{"compound": "In4GaP2Sb3", "space_group": "R3m", "system": "+1.6% biaxial strain in the (0001) plane", "method": "r²SCAN", "strain normal to the (0001) plane [%]": -0.854}
{"compound": "YBa3", "space_group": "Fm-3m", "method": "r²SCAN", "phonon-limited resistivity at 300 K [μΩ cm]": 61.6}
{"compound": "VRuCoSi3", "space_group": "R3m", "system": "-2% biaxial strain in the (0001) plane", "method": "HSE06", "volume [Å³/atom]": 13.5}
{"compound": "MoNbN", "space_group": "P4/nmm", "system": "+2% biaxial strain in the (001) plane", "method": "MACE-MPA-0 (machine-learned potential)", "energy relative to the unstrained cell [meV/atom]": 13.84, "mean in-plane stress, positive in tension [GPa]": 8.466}
{"compound": "TiGeSi", "space_group": "C2/c", "method": "PBEsol", "density of states within about 0.2 eV of the Fermi level [states/eV per atom]": 0.371, "Drude plasma energy (mean over directions) [eV]": 5.044, "resistivity times mean free path, ρλ (mean over directions) [10⁻¹⁶ Ω m²]": 12.73}
{"compound": "ordered Sr0.25Ba0.75S", "space_group": "Cmmm", "method": "HSE06", "theoretical band gap [eV]": 3.04}
{"compound": "In2HgTe3Se", "space_group": "Cm", "method": "r²SCAN", "energy of formation [eV/atom]": -0.44}
{"compound": "B3N2As", "space_group": "P3m1", "system": "at 4 GPa", "method": "rev-vdW-DF2", "density of states within about 0.2 eV of the Fermi level [states/eV per atom]": 0.083}